Simulation summary

1. amorphous SiO2 with 4.1 OH per nm², tricarbonyl(trimethylenemethane)ruthenium adsorbed on a full inhibitor layer of 1,3-dimethylimidazol-2-ylidene (bound by IMe + H* → C5H9N2*; 0.7 per nm²), 1.45 nm² cell: r2SCAN+rVV10 (remark: one patch of a glass that a learned potential made; the slab has a lower form) shortest oxygen–hydrogen distance, from the molecule to the surface 2.24 angstrom, Δz of the precursor's Ru from the undisturbed layer's top heavy atom, positive above it 0.9 angstrom, net QTAIM (Bader) charge of the adsorbed species 0.01 e